First-principles data

According to MS0, TaMoN2 (P-6) has a density of electronic states g(E) within roughly 0.4 eV on either side of the Fermi level of 0.438 states/eV per atom.

At the HISS+SOC level, Ag2ZnF4 (I-4) shows a calculated band-gap energy of 4.11 eV.

At the LDA+U+SOC level, Sc2TiInO (P4/mmm) shows a density of electronic states g(E) within roughly 0.2 eV on either side of the Fermi level of 0.634 states/eV per atom, a max. atomic spin moment ms of 0.751 μ_B and a max. abs. orbital moment on a single atom of 0.032 μ_B.

According to DFT (r2SCAN), Na3In2GaO6 (P-31m) (uniaxial [0001] strain of +1%) has a strain energy of 0.820 meV atom⁻¹ and a uniaxial stress (tension positive) of 2.187 GPa.

According to M11, GeSi5 (P3m1) (at p = 1.5 GPa) has a calculated direct band gap of 6.287 eV.

According to hybrid DFT (HSE06), EuCa2Zn2 (Cmmm) has an atomic volume of 32.2 Å3/atom.

According to DFT (r2SCAN), PdAuNiSn2 (P3m1) ((10-10) plane strained biaxially by +1%, remaining dimensions unchanged) has a density of electronic states g(E) within roughly 0.2 eV on either side of the Fermi level of 0.381 states/eV per atom, a strain energy of 2.790 meV atom⁻¹ and a ⟨σ∥⟩ (tension positive) of 2.389 GPa.

According to PET-OMAD-S (machine-learned potential), In2Al4P5Bi (P3m1) has an atomic volume of 23.7 Å3/atom.

At the DFT (r2SCAN) level, Ta2Ni4Al3Ge3 (I4/mmm) shows a density of electronic states g(E) within roughly 0.4 eV on either side of the Fermi level of 0.292 states/eV per atom.

According to Stillinger-Weber (force field), Cd6Te5Se (P31m) has an isotropic shear modulus μ (Hill approximation) of 21.39 GPa, a VRH-averaged elastic modulus E of 55.26 GPa, an elastic stiffness constant C11 of 74.19 GPa, an elastic stiffness constant C12 of 31.10 GPa, an elastic stiffness constant C13 of 27.49 GPa and an elastic stiffness constant C33 of 77.87 GPa.

At the DFT (r2SCAN) level, GeSiC2 (R3m) shows an enthalpy of formation of -0.01 eV atom⁻¹.

At the DFT (r2SCAN) level, Pd3Ga2 (I4/mmm) shows a frequency of the lowest Γ-point optical mode (negative values denote imaginary frequencies) of 67.38 1/cm.

At the DFT (r2SCAN) level, Cd7Se6Te (R3m) shows a calculated band-gap energy of 0.42 eV.

At the AM05 level, MgMnPt2 (Pmmm) (uniaxial [110] strain of +0.75%) shows a density of electronic states g(E) within roughly 0.4 eV on either side of the Fermi level of 0.364 states/eV per atom and a max. atomic spin moment ms of 3.816 μ_B.

According to rSCAN, RbK2TlCl4 (P2/m) (remark: doubtful: it includes the strain energy of another functional's geometry) has an enthalpy of formation of -1.94 eV atom⁻¹.

According to EAM (force field), NiPt2Co (P4/mmm) has an atomic volume of 12.8 Å3/atom.